First-principles data

[DFT (r2SCAN)] amorphous In-Ga-Zn oxide (In:Ga:Zn = 4:1:1), O atom (bonded to 4 In; 2.71 Å from the defect) at an O vacancy (charge +2; the missing O was bonded to 3 In and 1 Ga; nearest metals In at 2.2 Å, In at 2.3 Å, In at 2.4 Å, Ga at 2.4 Å and In at 3.1 Å) (remark: not checked against measurements; a learned potential made the glass; without the cell's charged background, about 0.2 eV higher per unit of positive charge; with the core hole its sign may differ): initial-state ΔBE(O 1s) vs. the O mean in the defect-free film = 0.92 eV, defect-induced initial-state shift in the O 1s binding energy of the same atom = 0.81 eV
[HSE06 ΔSCF on r2SCAN+rVV10 geometries] α-cristobalite SiO2(101) with 4.9 single silanols per nm², Nb atom (bonded to 5 F, and to O of the surface) of intact adsorbed NbF5, coverage 0.61 per nm² (remark: not checked against measurements; less sure, as electrons probably drifted into a level that the hole pulls down; less sure for a transition metal in a compound): Nb 3d5/2 CLS relative to Nb coordinated to 5 F in an isolated NbF5 molecule = -1.21 eV
[DFT (r2SCAN)] monoclinic (P21/c) HfO2 with Zr on 50% of the cation sites, with the dopants filling adjacent cation planes in turn, normal to the polar phase's c axis, stress-free, Hf16Zr16O64 cell (remark: not checked against measurements): mean optical dielectric constant = 4.70
[ωB97M-V//ωB97X-D3(BJ)] gaseous BiMe3, name: trimethylbismuth: adiabatic ionization potential = 7.96 eV